Q: What does r2SCAN+D3(BJ) give for trigonal ordered Mo0.25W0.75Se1.75Te0.25 (space group No. 156)?
A: The calculated smallest direct gap is 1.215 eV.

Q: What does rSCAN give for rhombohedral AgF2H (space group No. 166) (-1% (0001) biaxial strain) (remark: doubtful)?
A: The hole mass (harmonic mean over directions) is 6.356 m_e.

Q: What does vdW-DF2 give for cubic indium titanium nickel selenide (InTi4NiSe8) (space group No. 216) (constrained to the InCr4NiSe8 lattice)?
A: The density of states within about 0.4 eV of the Fermi level is 0.712 states/eV per atom, the spin polarisation near the Fermi level is 54.79 % and the largest spin moment on one atom is 0.638 μB.

Task: estimate the MS-B86bl result for TiCrP (space group P-62m) (+1.6% biaxial strain in the (0001) plane).
Answer: density of states within about 0.2 eV of the Fermi level 0.503 states/eV per atom, energy relative to the unstrained cell 7.811 meV/atom and mean in-plane stress, positive in tension 6.298 GPa

Q: What does HSE06 give for orthorhombic sodium zinc aluminum selenide (NaZn2AlSe4) (space group No. 40)?
A: The calculated band gap is 1.87 eV.

Q: What does HSE06 give for trigonal ordered In0.5Al0.5Sb0.5As0.5 (space group No. 156)?
A: The calculated smallest direct gap is 0.630 eV and the hole mass (harmonic mean over directions) is 0.159 m_e.

When CuGeO3 (Pmma) is measured, the density is 5.1 g/cm³ (300 K).
Q: What does r2SCAN give for monoclinic CuGeO3 (space group No. 14)?
A: The lattice constant a is 4.873 Å, the lattice constant b is 6.733 Å, the lattice constant c is 6.302 Å, the density is 5.931 g/cm³, the mean distance to the nearest neighbour is 1.838 Å and the β of the conventional cell is 94.11 °.

Task: estimate the r2SCAN result for CaCuO2 (space group Cmmm).
Answer: longest distance from O to its first shell of neighbours 1.951 Å